crystal & system & theory & remark & result \\
\hline
amorphous SiO₂ with a surface OH density of 4.1 nm⁻² & etch step (*O)3SiCl + HCl(g) → (*O)2SiCl2 + *OH (HCl breaking the Si-O back bond), at the Si atom initially coordinated to three O at 1.61, 1.62 and 1.64 Å and one Cl at 2.04 Å, breaking the 1.64 Å bond, 1.45 nm² supercell & HSE06-D3(BJ)//r²SCAN+rVV10 & r2SCAN+rVV10 missed its lab check on barriers; one patch of a glass that a learned potential made; one site of one small amorphous model; the reference surface relaxed to a lower form; the surface is metastable, as it has a lower form & activation barrier relative to the adsorbed reactants 1.34 eV; ΔETS vs. isolated reactants 0.88 eV; reverse barrier 1.54 eV \\
H-covered Si(001)-2×1 & reaction SiCl2(g) + H* → SiHCl2* (insertion in a surface bond) at a surface Si atom, 2.36 nm² supercell & RPBE//r²SCAN+rVV10 & not checked against measurements & activation barrier relative to the adsorbed state 0.47 eV; energy of the transition state above the separated reactants 0.76 eV; reverse barrier 1.83 eV; overall energy barrier (largest rise from any state to a later one) 0.76 eV \\